DFT results

We ran HSE06 on r2SCAN geometries on an O atom (bonded to 1 Ga and 3 Zn; 2.93 Å from the defect) at interstitial H (charge -1; as H on metal; nearest metals Ga at 1.6 Å, Ga at 2.4 Å, Zn at 3.0 Å, Zn at 3.2 Å and Zn at 3.3 Å) in amorphous gallium-zinc oxide (1:2 Ga:Zn) (remark: such values missed their lab check; a learned potential made the glass; usually not the lowest form at this charge; includes a lasting rearrangement of the glass) and found that its ¹⁷O quadrupolar coupling constant C_Q is -1.40 MHz.
When Re replacing Si (Re$_{Si}$) in quartz (SiO$_2$) (No. 154) (charge 0, spin 1/2, about C2 symmetry, nucleus: Re with 4 O at 1.86 to 1.89 Å, part of the defect and with the most spin) is calculated with DD-PBE0 on HSE06 geometries (remark: transition-metal guests' couplings missed their lab check; the orbital term is left out, and may be large), the anisotropic ¹⁸⁷Re hyperfine constant b (A∥ = a + 2b) is -231 MHz.
When the reaction Ni(dmap)2* → Ni(CH3N(CH3)CH2C(CH3)O)(dmap)* + H* on Ni/Si-terminated NiSi(111) precovered with 3.9 CH3 per nm² (1.54 nm² cell, dmap: 1-dimethylamino-2-propoxide) is calculated with r2SCAN+rVV10//rev-vdW-DF2 (remark: the same calculation in rev-vdW-DF2 missed its lab check on clean surfaces' barriers; the barrier may be far too high, as the path may not begin at the reactant's lowest pose; the layer rearranges into a higher form than its reference, and a lower one may exist; the clean surface was searched harder than the layer; it binds differently on the clean surface), the change in apparent activation energy relative to the clean surface, both measured from the gas phase is 3.71 eV.
When OH adsorbed on Mo(321) with an F precoverage of 10.8 nm⁻² (1.11 nm² cell) is calculated with r2SCAN+rVV10//rev-vdW-DF2 (remark: the same calculation in rev-vdW-DF2 missed its lab check on clean surfaces), the energy of formation from H$_2$O(g) and H$_2$(g) is -1.16 eV and the adsorption energy relative to that on the clean surface (positive = destabilized) is 0.83 eV.
We ran RPBE ΔSCF on r2SCAN+rVV10 geometries on an N atom (bonded to C and W) of intact adsorbed W(NtBu)2(NMe2)2 on bare Cu(111) slab (coverage 0.67 per nm²) (remark: its lab check passed, but had no case like this; a charge-transfer final state, so the main line may lie higher) and found that its N 1s core-level binding energy relative to E$_F$ (calibrated against one experimental peak) is 397.32 eV.
We ran PBEsol on r2SCAN+rVV10 geometries on a shorted capacitor of tetragonal (P42/nmc) ZrO2 (100) between O-ended RuO2(100) electrodes (8 cation planes thick, clamped to the polar phase's lattice, pseudocubic indices, fourfold axis in the plane along the polar phase's long axis, rutile RuO2 strained to fit the film, single domain) (remark: not checked against measurements; an electrode reconstructed; an interface reacted; an electrode reconstructed in the reference capacitor; the film didn't stay polar in the reference capacitor) and found that its energy relative to the same capacitor with a film that started polar is -10 meV per formula unit.
We ran r2SCAN on nitrogen on the oxygen site near the interface of a-SiO$_2$ on a-InGaZnO$_4$ (6.5 Å into the amorphous InGaZnO4 from interface 1) (remark: one site in one model; a metastable level in HSE06; the glass itself may hold the carrier; includes a wider rearrangement of the stack; an unsure charge correction; the same calculation in HSE06 missed its lab check) and found that its thermodynamic charge-state transition energy (+3/+2) measured from the valence band top of amorphous InGaZnO$_4$ is 1.06 eV.
We ran HSE06 on a Si dangling bond (backed by one Ge, one O and one Si) near the interface of HfO2/SiO2 on Si0.5Ge0.5(001) strained to Si (0.4 Å into the Si0.5Ge0.5 from interface 4, the lower (001) face of Si0.5Ge0.5 against SiO2, total charge 0, reaction: Si-H + H′2 → Si-H′ + HH′) (remark: one path at one site in one model; this method missed its lab check) and found that its ΔE$_{IS}$ relative to a lone neutral passivated DB and H$_2$ gas is -0.10 eV and its transition-state energy relative to the isolated neutral passivated site and gas-phase H$_2$ is 2.21 eV.
When an O atom (bonded to 3 In and 1 Zn at 2.06 to 2.25 Å) in amorphous indium-zinc oxide (5:1 In:Zn) (defect-free, quenched sample 5) is calculated with r2SCAN with semicore states (remark: such values missed their lab check; a learned potential made the glass), the ¹⁷O quadrupolar coupling constant C_Q is -3.64 MHz.
We ran r2SCAN on r2SCAN+rVV10 geometries on a surface O atom (bonded to H and Hf, and to Cr of the adsorbate; accepting an H bond from O; 0.1 Å above the adsorbate-free surface's top heavy atom) beside the adsorbed product of the step Cr(CO)6 → Cr(CO)5* + CO on hydroxyl-covered monoclinic HfO$_2$($\bar{1}$11) with OH densities of 2.3 nm⁻² (terminal) and 2.3 nm⁻² (bridging) (coverage 0.76 per nm²) (remark: the product may have lower forms) and found that its net Bader charge of the oxygen atom in the ground state is -1.30 e and its Bader charge on O in the core-hole state, including the charge of the hole is -0.85 e.
We ran r2SCAN+rVV10 on the band of the Si-N stretch of NH2 bonded to Si (mixed with the motion of the slab's own bonds; the lower in wavenumber of 2 such; one mode per cell) at the reacting site after the step N-H* + Hf(NMe2)4 → N-Hf(NMe2)3* + HNMe2 on NH$_2$/NH-terminated β-Si$_3$N$_4$(0001) (6.0 NH$_2$ nm⁻², 6.0 NH nm⁻²) (1.5 nm² cell) (remark: such values missed their lab check in r2SCAN+rVV10; the product may have lower forms; less sure, as it couples to atoms that were held) and found that its vibrational frequency in the harmonic approximation is 814 cm^-1 and its harmonic wavenumber with deuterium substituted for hydrogen is 779 cm^-1.
We ran LAK on r2SCAN geometries on an In atom (bonded to 5 O; 3.19 Å from the defect) at an O vacancy holding two H (charge +2; as one H on metal and a hydroxyl; the missing O was bonded to 2 In and 2 Zn; nearest metals Zn at 2.2 Å, In at 2.2 Å, Zn at 2.3 Å, In at 2.6 Å and In at 2.9 Å) in amorphous In-Zn oxide (In:Zn = 2:1) (remark: such values missed their lab check, which had only other elements; a learned potential made the glass; includes a lasting rearrangement of the glass) and found that its ¹¹⁵In C_Q is 222 MHz.
When [Fe(CH$_2$N$_5$)$_2$(H$_2$O)$_4$] in aqueous solution (octahedral, quintet, ligand bound by 2 ring N; ligand, in any protonation state: 5-aminotetrazolate) is calculated with B3LYP-D4/C-PCM with no outer waters, the O–H bond length of the H with the most positive partial charge is 0.971 Å, the ZPVE is 540.1 kJ mol⁻¹ and the coordination number of iron is 6.
We ran DD-PBE0 on HSE06 geometries on substitutional Zn (Zn$_{C}$) in C (No. 227) (charge 0, spin 1, about C2v symmetry, nucleus: C with 4 C at 1.50 to 1.56 Å, 1.5 Å from the atom with the most spin, mean of 2 alike) and found that its isotropic ¹³C hyperfine coupling constant is -5.61 MHz, its ¹³C anisotropic hyperfine parameter b (A∥ = a + 2b) is 1.32 MHz and its local spin population from Voronoi analysis is 0.013 electrons.
We ran PBEsol on HSE06 geometries on an O vacancy with added H and F (charge +2; 0.1 Å into the amorphous Al2O3 from the interface; nearest its centre are F at 0.6 Å, H at 1.4 Å and Al at 2.0 Å) in a stack of a-Al$_2$O$_3$ on a-InGaZnO$_4$ (remark: atoms' shifts narrowly missed their lab check; one small model of the interface; includes a wider rearrangement of the stack) and found that its change in O 1s binding energy on introducing the defect (initial-state model, single atom, lower in value of 2 kinds of site 2.7 Å from the defect centre) is -0.04 eV, its defect-induced initial-state O 1s binding-energy shift for one atom 2.7 Å from the defect center (higher-valued of 2 site types at that distance) is 0.73 eV, its initial-state contribution to the defect-induced Al 2p binding-energy shift of an atom 2.9 Å from the defect's center is 0.17 eV, its initial-state contribution to the defect-induced O 1s binding-energy shift of an atom 3.0 Å from the defect's center is -0.21 eV, its initial-state contribution to the defect-induced O 1s binding-energy shift of an atom 3.1 Å from the defect's center is 0.73 eV and its initial-state contribution to the defect-induced O 1s binding-energy shift of an atom 3.2 Å from the defect's center is 0.44 eV.
When the reaction Ru(PhEt)(chd)* + O* → Ru(cyclo[C(CH2CH2)CHCHCHCHCH])(chd)* + OH* on Ru(10-15) (PhEt: ethylbenzene, chd: 1,3-cyclohexadiene) is calculated with rev-vdW-DF2, the ZPE correction to E$_a$,fwd is -0.16 eV.
We ran r2SCAN ΔSCF on r2SCAN+rVV10 geometries on an F atom (bonded to Mo; F-Mo 1.86 Å) of intact adsorbed MoF6 on pristine β-Ga$_2$O$_3$(010) (coverage 0.73 per nm²) (remark: not checked against measurements; the surface is metastable, as it has a lower form; partly dissociated, with a bond stretched by over 18%; at best metastable, as a reacted form is lower; a bond of the surface opens; less sure, as electrons probably drifted into a level that the hole pulls down) and found that its F 1s binding energy shift relative to F bonded to Mo in gas-phase MoF$_6$ is -3.24 eV and its core-hole screening part of the F 1s CLS relative to F bonded to Mo in an isolated MoF$_6$ molecule is -1.33 eV.
We ran harmonic transition-state theory on RPBE//rev-vdW-DF2 on the reaction cyclo[C(CH3)(SiCl3)CHCHCHCH]* → (MeCp)* + SiCl3* on Si-terminated HfSi(210) (axes b < c < a) (remark: the reactant is unbound in this method, so this means little) and found that its log10 of the forward rate coefficient in s⁻¹ at 200 °C is 1.7, its log10 of the forward rate coefficient in s⁻¹ at 300 °C is 3.8 and its log10 of the forward rate coefficient in s⁻¹ at 400 °C is 5.3.
We ran r2SCAN+rVV10 on the reaction GeH4(g) → GeH3* + H* (dissociative adsorption) at the two atoms of one dimer (bare As and bare As) on clean GaAs(001)-c(4×4)β (the dimer is the middle one of its block, 1.28 nm² cell) and found that its zero-point energy correction to the activation energy from the adsorbed state is -0.07 eV, its ΔE$_{ZPE}$ of the TS with respect to the separated reactants is -0.04 eV and its ZPE correction to the adsorption energy of the unreacted adsorbed state is 0.03 eV.
When the reaction Hf* + 4 F* + 3 NH3(g) → Hf vacancy + HfF(NH2)3(g) + 3 HF(g) at a top Hf atom (originally bonded to 6 F) on (100) surface of HfF$_4$ (1.52 nm² cell) is calculated with rev-vdW-DF2//r2SCAN+rVV10 (remark: r2SCAN+rVV10 missed its lab check on which materials etch), the overall reaction energy per atom removed is 6.24 eV.
When a single Bi adatom on the Ag(100) surface is calculated with RPBE (remark: the same calculation in r2SCAN+rVV10 missed its lab check on metal adatoms), the energy of adsorption from the free atom (negative for stable adsorption) is -2.275 eV.
We ran PBEsol ΔSCF on r2SCAN geometries on the Ga-Zr pair (Ga$_{Al}$–Zr$_{Al}$) in AlN (charge +1, atom: Ga with 4 N at 1.93 to 1.97 Å, part of the defect) (remark: such values missed their lab check, which had only other elements) and found that its Ga 2p core-level shift with respect to Ga_Al in the 0 charge state is 0.54 eV.
We ran r2SCAN on Cd on Zn's site at the perfect screw dislocation in ZnTe (F-43m) (Burgers vector 1/2⟨110⟩, line along ⟨110⟩, lowest core structure found, one defect per 17.3 Å of line) and found that its nearest-neighbor distance of Cd at the dislocation core, charge state 0 is 2.80 Å, its net atomic charge of Cd at the dislocation core from Löwdin population analysis, charge state 0 is 1.18 e, its lowest-energy site to core center distance (q = 0) is 2.8 Å and its ΔV/V (Voronoi) of its most favorable site in the clean core (q = 0) is 0.4 %.
When substitutional C at the N site in an amorphous HfO$_2$ stack between TiN(001) electrodes with 5.2 extra O/nm² (in the electrode's outer plane at interface 1, at a site bonded to 1 Hf + 5 Ti, 8.6×10¹³ per cm²) is calculated with PBEsol (remark: one site in one model; not checked against measurements), the ΔE$_f$ at the electrode Fermi energy (reference states: graphite, N$_2$ molecule) is 2.21 eV.